Simulation summary

At the DFT-PBE level, willemite-II Si3N4 (space group I-43d) (+2.4% uniaxial strain along [001]) shows an E_strained − E_unstrained of 4.137 meV atom⁻¹ and a uniaxial stress σ (positive in tension) of 5.810 GPa.
According to MACE-MPA-0 (machine-learned potential), B27 TiSi (+1.2% [100]/[010] shear strain) has an E_strained − E_unstrained of 0.902 meV atom⁻¹ and a shear stress of 1.638 GPa.
According to DFT (LDA), Cs2O (space group R-3m) (-3% biaxial strain in the (0001) plane, other dimensions held) (remark: doubtful: it relaxed to a cell whose proportions differ from the given one's by over 8%) has an E_strained − E_unstrained of 8.964 meV atom⁻¹ and an average in-plane stress (tensile positive) of -1.744 GPa.
At the PBE+D3(BJ) level, hexagonal MoSeTe (space group P-6m2) (+1% biaxial strain parallel to (0001)) shows an E_strained − E_unstrained of 2.387 meV atom⁻¹ and an average in-plane stress (tensile positive) of 1.821 GPa.
According to RPBE, orthorhombic PbZrO3 (space group Amm2) (+1.5% biaxial strain parallel to (100)) has an E_strained − E_unstrained of 2.666 meV atom⁻¹ and an average in-plane stress (tensile positive) of 2.087 GPa.
At the PET-MAD-S 1.6 (machine-learned potential) level, AlB3N4 (space group P3m1) (-1% biaxial strain in the (11-20) plane) shows an E_strained − E_unstrained of 3.560 meV atom⁻¹ and an average in-plane stress (tensile positive) of -8.311 GPa.
At the DFT-PBEsol level, trigonal ordered In0.5Ga0.5As (space group P3m1) (-1.5% biaxial strain parallel to (0001)) shows an E_strained − E_unstrained of 4.832 meV atom⁻¹ and an average in-plane stress (tensile positive) of -2.038 GPa.
According to MACE-MPA-0 (machine-learned potential), monoclinic BaAu2PbO4 (space group C2/m) (+1.5% biaxial strain parallel to (001)) has an E_strained − E_unstrained of 1.152 meV atom⁻¹ and an average in-plane stress (tensile positive) of 0.654 GPa.